r2SCAN run on orthorhombic ScHoB4 (space group Pbam, #55) finished: volume = 11.3 Å³ per atom
a learned potential, quasi-harmonic to first order, on a structure that the potential relaxed and DFT didn't run on MgSn2Sb2 (space group R-3m) finished: thermal expansion along c at 300 K by a learned potential = 16.3 10⁻⁶/K
r2SCAN run on K2Nb2Si3O12 (space group P213) finished: density = 3.42 g/cm³, energy above competing phases = 15 meV/atom, cohesive energy = 6.20 eV/atom
HSE06 run on orthorhombic NbCu3Se2S2 (space group Cmm2, #35) finished: volume = 22.5 Å³ per atom
r2SCAN run on hexagonal MoZnN2 (space group P63mc, #186) finished: volume = 10.4 Å³ per atom
r2SCAN run on tetragonal Ag2BaP2 (space group I4/mmm, #139) finished: net moment = 0.00 μB per atom
PBEsol run on Sc2Ta4O2Se11 (space group P-1) finished: density = 6.62 g/cm³
r2SCAN run on tetragonal VCu2LiO4 (space group I-4, #82) finished: volume = 11.0 Å³ per atom
r2SCAN+rVV10 run on tetragonal GaInPdTe4 (space group I-4, #82) finished: density = 6.20 g/cm³, energy above competing phases = 49 meV/atom, cohesive energy = 3.24 eV/atom
PBEsol run on CsCl-type TlTb finished: mean linear thermal expansion at 300 K in the full quasi-harmonic approximation by PBEsol = 17.7 10⁻⁶/K, share of the other modes' expansion at 300 K that stiffening modes cancel, by PBEsol = 0.0 %, mismatch with 21 × 10⁻⁶/K of the mean linear thermal expansion at 300 K by PBEsol = 5.0 10⁻⁶/K
optB86b-vdW run on Bi2BrCl (space group Cm) finished: net moment = 0.00 μB per atom
r2SCAN run on CaPb2O3 (space group Immm) finished: density = 8.46 g/cm³, energy above competing phases = 170 meV/atom, cohesive energy = 4.44 eV/atom